DFT results

Pd_C in silicon carbodiimide nitride (Si2CN4) (Aea2, No. 41) (chemical potentials referenced to the elemental phases) was studied in r2SCAN with HSE06 band edges (remark: not converged with the cell's size; not checked against measurements), where its defect formation energy with EF halfway between the VBM and CBM equals 6.11 eV and its preferred defect charge q with the electron chemical potential at mid-gap equals -1 e.
Within HSE06 hybrid DFT, Rh on In's site in InAlP2 (P-4m2) (with the pure elements as reservoirs) (remark: a hybrid suits this metal reservoir poorly; not checked against measurements) is found to have a defect formation energy with EF halfway between the VBM and CBM of 1.39 eV, a preferred defect charge q with the electron chemical potential at mid-gap of 0.00 e, a defect formation energy of the +2 charge state for EF at the valence band edge of 0.82 eV, a defect formation energy of the +1 charge state for EF at the valence band edge of 0.83 eV, a defect formation energy of the 0 charge state for EF at the valence band edge of 1.39 eV and a defect formation energy of the -1 charge state for EF at the valence band edge of 2.57 eV.
Ag_i in ordered Hf0.5Zr0.5O2 (P-1, No. 2) (atomically ordered alloy, each species in equilibrium with its pure elemental phase) was studied in rev-vdW-DF2 with HSE06 band edges (remark: a lower state may be missing; not checked against measurements), where its defect formation energy with EF halfway between the VBM and CBM equals 4.05 eV and its preferred defect charge q with the electron chemical potential at mid-gap equals 1 e.
Ag_i in dicopper oxide (Cu2O) (Pn-3m, No. 224) (chemical potentials referenced to the elemental phases) was studied in HSE06 hybrid DFT (remark: a lower state may be missing; not checked against measurements), where its defect formation energy with EF halfway between the VBM and CBM equals 3.30 eV, its preferred defect charge q with the electron chemical potential at mid-gap equals 1 e, its defect formation energy of the +1 charge state for EF at the valence band edge equals 2.28 eV and its defect formation energy of the 0 charge state for EF at the valence band edge equals 3.68 eV.
Si_Mg in ordered Mg0.5Zn0.5Se (P-4m2, No. 115) (atomically ordered alloy, each species in equilibrium with its pure elemental phase) was studied in rev-vdW-DF2 with HSE06 band edges (remark: not checked against measurements), where its defect formation energy with EF halfway between the VBM and CBM equals 2.84 eV and its preferred defect charge q with the electron chemical potential at mid-gap equals 2 e.
Within r2SCAN with HSE06 band edges, B on Zn's site in Zn4SeS3 (P-43m) (an ordered alloy, with the pure elements as reservoirs) (remark: not checked against measurements) is found to have a defect formation energy with EF halfway between the VBM and CBM of 2.36 eV and a preferred defect charge q with the electron chemical potential at mid-gap of 1 e.
Within HSE06 hybrid DFT, Ir_Ta in Aurivillius-phase SBT (Cmc21, No. 36) (chemical potentials referenced to the elemental phases) (remark: a hybrid suits this metal reservoir poorly; not checked against measurements) is found to have a defect formation energy with EF halfway between the VBM and CBM of 8.72 eV, a preferred defect charge q with the electron chemical potential at mid-gap of 0.00 e, a defect formation energy of the +4 charge state for EF at the valence band edge of 5.71 eV, a defect formation energy of the +1 charge state for EF at the valence band edge of 7.54 eV, a defect formation energy of the 0 charge state for EF at the valence band edge of 8.72 eV and a defect formation energy of the -1 charge state for EF at the valence band edge of 10.71 eV.
Within rev-vdW-DF2 with HSE06 band edges, I_S in stibnite antimony(III) sulfide (Pnma, No. 62) (4c Wyckoff site, 3 Sb neighbors at an average of 2.63 Å, chemical potentials referenced to the elemental phases (Δμi = 0)) (remark: not checked against measurements) is found to have a defect formation energy with EF halfway between the VBM and CBM of 0.29 eV and a preferred defect charge q with the electron chemical potential at mid-gap of 1 e.
Co_i in arsenic(III) selenide (As2Se3) (C2/m, No. 12) (chemical potentials referenced to the elemental phases) was studied in HSE06 hybrid DFT (remark: a lower state may be missing; a hybrid suits this metal reservoir poorly; not checked against measurements), where its defect formation energy with EF halfway between the VBM and CBM equals -0.21 eV, its preferred defect charge q with the electron chemical potential at mid-gap equals 1 e, its defect formation energy of the +2 charge state for EF at the valence band edge equals -1.16 eV, its defect formation energy of the +1 charge state for EF at the valence band edge equals -0.72 eV, its defect formation energy of the 0 charge state for EF at the valence band edge equals 0.18 eV and its defect formation energy of the -1 charge state for EF at the valence band edge equals 1.16 eV.
Within rev-vdW-DF2 with HSE06 band edges, Si on Al's site in Ga3AlP4 (P-43m) (an ordered alloy, with the pure elements as reservoirs) (remark: not checked against measurements) is found to have a defect formation energy with EF halfway between the VBM and CBM of 1.18 eV and a preferred defect charge q with the electron chemical potential at mid-gap of 1 e.
In_Ga in ordered Ga0.25Al0.75P (P-43m, No. 215) (atomically ordered alloy, each species in equilibrium with its pure elemental phase) was studied in rev-vdW-DF2 with HSE06 band edges (remark: not checked against measurements), where its defect formation energy with EF halfway between the VBM and CBM equals 0.56 eV and its preferred defect charge q with the electron chemical potential at mid-gap equals 0.00 e.
Interstitial Ar in zinc-blende CdTe (F-43m) (with the pure elements as reservoirs) was studied in r2SCAN+rVV10 with HSE06 band edges (remark: a lower state may be missing; not checked against measurements), where its defect formation energy with EF halfway between the VBM and CBM equals 1.66 eV and its preferred defect charge q with the electron chemical potential at mid-gap equals 0.00 e.
Within r2SCAN with HSE06 band edges, Sb_Ti in rhombohedral barium titanium oxide (R3m, No. 160) (chemical potentials referenced to the elemental phases) (remark: not checked against measurements) is found to have a defect formation energy with EF halfway between the VBM and CBM of 4.97 eV and a preferred defect charge q with the electron chemical potential at mid-gap of 1 e.
Sr_Al in ordered In0.25Al0.75P (P-43m, No. 215) (atomically ordered alloy, each species in equilibrium with its pure elemental phase) was studied in rev-vdW-DF2 with HSE06 band edges (remark: not converged with the cell's size; not checked against measurements), where its defect formation energy with EF halfway between the VBM and CBM equals 1.44 eV and its preferred defect charge q with the electron chemical potential at mid-gap equals -1 e.
Ni_i in galena (lead sulphide) (chemical potentials referenced to the elemental phases) was studied in r2SCAN+rVV10 with HSE06 band edges (remark: a lower state may be missing; not checked against measurements), where its defect formation energy with EF halfway between the VBM and CBM equals 1.29 eV and its preferred defect charge q with the electron chemical potential at mid-gap equals 0.00 e.
Pb_Mg in ordered Mg0.125Zn0.875Se (F-43m, No. 216) (atomically ordered alloy, each species in equilibrium with its pure elemental phase) was studied in HSE06 hybrid DFT (remark: not checked against measurements), where its defect formation energy with EF halfway between the VBM and CBM equals 3.22 eV, its preferred defect charge q with the electron chemical potential at mid-gap equals 0.00 e, its defect formation energy of the +2 charge state for EF at the valence band edge equals 1.43 eV, its defect formation energy of the +1 charge state for EF at the valence band edge equals 2.06 eV and its defect formation energy of the 0 charge state for EF at the valence band edge equals 3.22 eV.
Within HSE06 hybrid DFT, Hf_La in cubic lanthanum(III) oxide (Ia-3, No. 206) (substitutional 8a site bonded to 6 O, mean bond length at the site 2.45 Å, atoms exchanged with the pure elemental phases) (remark: a lower state may be missing; a hybrid suits this metal reservoir poorly; not checked against measurements) is found to have a defect formation energy with EF halfway between the VBM and CBM of -0.71 eV, a preferred defect charge q with the electron chemical potential at mid-gap of 1 e and a defect formation energy of the +1 charge state for EF at the valence band edge of -3.19 eV.
Au on Ga's site in zinc-blende GaSb (F-43m) (with the pure elements as reservoirs) was studied in rev-vdW-DF2 with HSE06 band edges (remark: an unsure finite-size correction; not checked against measurements), where its defect formation energy with EF halfway between the VBM and CBM equals 1.18 eV and its preferred defect charge q with the electron chemical potential at mid-gap equals -2 e.
Within HSE06 hybrid DFT, Ba_Hf in t-hafnium dioxide (chemical potentials referenced to the elemental phases) (remark: a hybrid suits this metal reservoir poorly; not checked against measurements) is found to have a defect formation energy with EF halfway between the VBM and CBM of 5.30 eV, a preferred defect charge q with the electron chemical potential at mid-gap of -2 e, a defect formation energy of the 0 charge state for EF at the valence band edge of 8.14 eV and a defect formation energy of the -2 charge state for EF at the valence band edge of 11.63 eV.
Interstitial Li in Mg3CdTe4 (P-43m) (an ordered alloy, with the pure elements as reservoirs) was studied in HSE06 hybrid DFT (remark: a lower state may be missing; not checked against measurements), where its defect formation energy with EF halfway between the VBM and CBM equals -0.96 eV, its preferred defect charge q with the electron chemical potential at mid-gap equals 1 e and its defect formation energy of the +1 charge state for EF at the valence band edge equals -2.33 eV.
Ir on Ga's site in zinc-blende GaP (F-43m) (with the pure elements as reservoirs) was studied in HSE06 hybrid DFT (remark: a hybrid suits this metal reservoir poorly; not checked against measurements), where its defect formation energy with EF halfway between the VBM and CBM equals 1.75 eV, its preferred defect charge q with the electron chemical potential at mid-gap equals 0.00 e, its defect formation energy of the +2 charge state for EF at the valence band edge equals 1.13 eV, its defect formation energy of the +1 charge state for EF at the valence band edge equals 1.21 eV, its defect formation energy of the 0 charge state for EF at the valence band edge equals 1.75 eV and its defect formation energy of the -1 charge state for EF at the valence band edge equals 3.08 eV.
In_Zn in ordered Mg0.5Zn0.5O (Pmc21, No. 26) (atomically ordered alloy, each species in equilibrium with its pure elemental phase) was studied in rev-vdW-DF2 with HSE06 band edges (remark: not checked against measurements), where its defect formation energy with EF halfway between the VBM and CBM equals -0.17 eV and its preferred defect charge q with the electron chemical potential at mid-gap equals 1 e.
Within rev-vdW-DF2 with HSE06 band edges, O_Sb in ordered AlSb0.5As0.5 (P-4m2, No. 115) (atomically ordered alloy, each species in equilibrium with its pure elemental phase) (remark: not checked against measurements) is found to have a defect formation energy with EF halfway between the VBM and CBM of -2.82 eV and a preferred defect charge q with the electron chemical potential at mid-gap of -1 e.
Within HSE06 hybrid DFT, an Er atom occupying a Ge lattice site in α-GeSe (with the pure elements as reservoirs) (remark: the guest's 4f shell is frozen; not checked against measurements) is found to have a defect formation energy with EF halfway between the VBM and CBM of -3.52 eV, a preferred defect charge q with the electron chemical potential at mid-gap of 1 e and a defect formation energy of the +1 charge state for EF at the valence band edge of -4.21 eV.